First-principles data

Calculations on an F atom (bonded to Mo; F-Mo 1.85 Å) of intact adsorbed MoF6 on clean (0001)-oriented α-Al2O3 surface (coverage = 0.73/nm2) with HSE06 ΔSCF on r2SCAN+rVV10 geometries (remark: not checked against measurements; partly dissociated, with a bond stretched by over 18%; at best metastable, as a reacted form is lower; a bond of the surface opens; less sure, as electrons probably drifted into a level that the hole pulls down; a charge-transfer final state, so the main line may lie higher) yield a core-level F 1s binding-energy shift (relative to F bonded to Mo in gaseous MoF6) of -3.21 eV.